Simulation summary

MAB phase AlMn₂B₂, absolute temperature 600 K; r2SCAN; median mean free path of heat-carrying phonons 22 nm; median group speed of heat-conducting phonon modes 4.2 km/s; median lifetime of the phonons responsible for heat conduction 5.4 ps
UMnSr₂O₆ (P2₁/c, no. 14), absolute temperature 600 K; r²SCAN+U; 50% quantile of the κ_L-weighted phonon frequency distribution for a 100 nm grain size 59 cm^-1; 90% quantile of the κ_L-weighted phonon frequency distribution for a 100 nm grain size 476 cm^-1